MgGeNb2O8 [Cm], neutral Mg interstitial, 36-atom cell, from the pure elements by GGA-PBEsol (remark: doubtful: the cell isn't fully relaxed) => formation energy E_f -0.2 eV
Ti6CO2 [#58] by HSE (remark: doubtful: it includes the strain energy of another functional's geometry) => ΔEf -1.5 eV/atom
ordered InSn0.5Ge0.5Te2 [#10], silicon-on-germanium substitution (Si_Ge), substituted fraction x = 1/4 by r²SCAN => near-Fermi-level density of states (DOS, window half-width ≈ 0.4 eV) 0.388 states/eV per atom
GeSi7C7Sn [#160] by r2SCAN+SOC => near-Fermi-level density of states (DOS, window half-width ≈ 0.4 eV) 0.086 states/eV per atom
(100) intermetallic NbMo surface [#129], 9.0 Å thin film by WC => vacuum work function 4.5 eV
AlBNP [Pmc21], neutral B-on-Al antisite, 64-atom cell, from the pure elements by r2SCAN+D3(BJ)-ATM (remark: doubtful: the cell isn't fully relaxed) => formation energy E_f 2.0 eV
(10-10) intermetallic TiCu2 surface [#191], 7.3 Å thin film by r²SCAN => surface energy γ 2.3 J m-2
(100) ordered Si0.5Ge0.25Sn0.25 surface [#40], 10.0-Å-thick slab passivated with hydrogen by rev-vdW-DF2 => theoretical smallest direct gap 0.799 eV
magnesium cobalt oxide MgCoO3 [#148], (0001) facet, 18.0 Å thin film by r²SCAN => mean NN distance 1.880 angstrom, slab thickness between the outermost nuclei 15.74 angstrom, smallest interatomic separation 1.792 angstrom
intermetallic Pt2Sn3 [#194], ruthenium-on-tin substitution (Ru_Sn) (10-fold site), 16.7% Ru substitution by revTPSS => near-Fermi-level density of states (DOS, window half-width ≈ 0.4 eV) 0.618 states/eV per atom
ordered Cd0.375Hg0.5Zn0.125Te [#6] by HSE => theoretical width of the largest electronic gap close to EF 0.596 eV, theoretical occupied-unoccupied gap 0.596 eV
lanthanum copper indium germanide LaCu2InGe [#129], (100) facet, 6.4 Å thin film by PET-OMAD-S (machine-learned potential) => surface energy γ 1.1 J m-2